Simulation summary

Calculations on cleavage of chlorine from surface-bound SiBr2Cl, with SiBr2 and Cl both staying adsorbed, on TaSi2(10-12) terminated by silicon with RPBE//rev-vdW-DF2 (remark: not checked against measurements) yield a reaction energy at infinite separation of the adsorbed species of -0.14 eV.
Calculations on an ordered monolayer of the thiol C10H5F17S (R-SH → RS* + ½ H2, R = 1H,1H,2H,2H-perfluorodecyl) on bare Mo(110) substrate (Γ = 3.58 molecules nm⁻², 1/cell) with optB88-vdW on rev-vdW-DF2 geometries (remark: not checked against measurements; noisy by about 0.05 eV) yield a work function of the bare surface of 4.85 eV.
Calculations on an O atom (bonded to 2 In and 1 Zn; 3.35 Å from the defect) at an O vacancy holding two H (charge +2; as one H on metal and a hydroxyl; the missing O was bonded to 3 In and 1 Zn; nearest metals In at 2.1 Å, In at 2.1 Å, In at 2.6 Å, Zn at 2.7 Å and In at 3.6 Å) in amorphous In-Ga-Zn oxide (In:Ga:Zn = 5:1:3) with LAK on r2SCAN geometries (remark: such values missed their lab check; a learned potential made the glass; includes a lasting rearrangement of the glass) yield a ¹⁷O QCC (C_Q) of 4.79 MHz.
Calculations on a hydroxyl's O at interstitial H (charge +1) in non-crystalline In-Ga oxide of metal composition In:Ga = 2:1 with LAK on r2SCAN geometries (remark: such values missed their lab check; a learned potential made the glass; some sites include a lasting rearrangement of the glass) yield an average magnitude of C_Q = e²qQ/h for ¹⁷O across 8 sites of 5.26 MHz, a smallest absolute ¹⁷O NQCC (C_Q) of 8 oxygen sites of 3.84 MHz, a highest absolute value of C_Q(¹⁷O) across 8 sites of 7.21 MHz, a SD (1σ) of abs(C_Q) for ¹⁷O over 8 sites of 1.04 MHz, a size of the quadrupole coupling C_Q of ¹⁷O (mean over the 3 sites where it's bonded to 3 In) of 4.96 MHz and an unsigned ¹⁷O QCC (C_Q), avg. of the 3 O(1 In, 2 Ga) sites of 5.00 MHz.
With PBEsol (partly with r2SCAN force constants) + T-matrix and Boltzmann transport, we obtain for F on O's site in monoclinic HfO2 (space group P21/c) (threefold O site, charge +1, no free-carrier scattering, 1e20 defects/cm³) (remark: the same calculation in r2SCAN missed its lab check on dopants that give free carriers; the host's anharmonic force constants fit less well than usual) an average phonon-defect scattering rate at 1.5 THz due to the mass difference only of 0.00037 ns⁻¹, an average phonon-defect scattering rate at 2 THz due to the mass difference only of 0.0011 ns⁻¹, an average phonon-defect scattering rate at 3 THz due to the mass difference only of 0.0074 ns⁻¹, an average phonon-defect scattering rate at 4 THz due to the mass difference only of 0.057 ns⁻¹, an average phonon-defect scattering rate at 6 THz due to the mass difference only of 0.86 ns⁻¹ and an average phonon-defect scattering rate at 8 THz due to the mass difference only of 8.8 ns⁻¹.
Calculations on SiH2I2 adsorbed on Ni/Si-terminated NiSi(111) precovered with 2.6 Si per nm² (1.16 nm² cell) with RPBE//rev-vdW-DF2 (remark: the same calculation in rev-vdW-DF2 missed its lab check on clean surfaces) yield a surface binding energy of the adsorbate, Eb (negative if bound) of 0.28 eV.
With transition-state theory on r2SCAN+rVV10, we obtain for the reaction O-H* + Ta(NtBu)(NMe2)3 → O-Ta(NHtBu)(NMe2)3* (Ta(NtBu)(NMe2)3 = (tert-butylimido)tris(dimethylamido)tantalum) on methylated amorphous SiO2 (a model of SiOCH), with 2.8 Si-CH3 and 1.4 OH per nm² (1.45 nm² cell, gas at 10 Pa) (remark: this method missed its lab check on sticking probabilities; one patch of a glass that a learned potential made; the slab may have a lower form; with estimated vibrations) a log10 of the forward prefactor in s⁻¹ at 250 °C, with the adsorbed state as the initial state of 13.1 and a log10 of the surface reaction rate constant relative to the adsorbed state, k in s⁻¹, T = 250 °C of 10.4.
With r²SCAN, we obtain for an isolated 0.62 nm thick (111) slab of NiSi2 (nickel disilicide) (space group Fm-3m) (6 atomic layers thick, terminated on each side by Si 0.78 Å above the next Ni plane before relaxation, ordered top-side F adsorption at 8×10¹⁴ atoms/cm²) an electronic density of states D(EF) per atom of the conducting material of 0.441 states/(eV atom).
Calculations on an O atom (bonded to 2 In and 1 Ga; to 2 In and 2 Ga without the defect; 3.24 Å from the defect) at an O vacancy (charge 0; the missing O was bonded to 2 In and 1 Ga; nearest metals In at 1.6 Å, In at 1.8 Å, Ga at 2.8 Å, In at 3.2 Å and In at 3.9 Å) in amorphous In-Ga-Zn oxide (In:Ga:Zn = 4:1:1) with r²SCAN (remark: not checked against measurements; a learned potential made the glass; includes a lasting rearrangement of the glass; with the core hole its sign may differ) yield an O 1s XPS binding energy shift (initial-state approximation) referenced to the mean of all O sites in the defect-free film of -0.58 eV and an O 1s BE shift (initial state only, same atom, defective minus pristine) of -0.51 eV.
With RPBE//r2SCAN+rVV10, we obtain for TiN(111), with a full layer of O in the places of the next N, after adsorbing 9.7 Cl per nm² (0.93 nm² surface cell) (remark: a rebuilt layer, which a real surface needn't reach) a surface work function of 5.71 eV and a Φ(modified) − Φ(unmodified) of 0.34 eV.
With a mean-field microkinetic model on rev-vdW-DF2 (worse than guessing on published processes), we obtain for thermally activated (plasma-free) ALD of CoSi2 on CoSi2(111) with Si termination, half-cycles in the order Co2(CO)8, Si2H6 (doses: 10 Pa for 2 s then 100 Pa for 10 s, with 5 s purges) (remark: this model missed its lab check; growth from the precursor alone may be false; the model has no sink for the precursor's carbon, so any that stays limits growth; self-limited growth, with solid SiC favoured) a net growth per cycle (GPC) of Co at 300 °C of 0.47 atoms/nm² and a net growth per cycle (GPC) of Si at 300 °C of 0.92 atoms/nm².
With PBE0-D3(BJ), we obtain for gaseous Zr(SiMe3)Cl3 a permanent dipole moment of 1.08 D, a highest occupied molecular orbital eigenvalue, ε_HOMO of -6.80 eV, a theoretical H-L gap of 4.35 eV, a zero point energy of 300.8 kJ/mol, an entropy at 298 K and standard pressure of 505 J/(mol K) and a harmonic ν̃ of the most intense IR band of 858 1/cm.